r2SCAN meta-GGA run on La₂IrPd [#11], (010) surface plane, 6.5 Å thin film (remark: doubtful: it includes the strain energy of another functional's geometry) finished: surface energy = 1.14 J/m²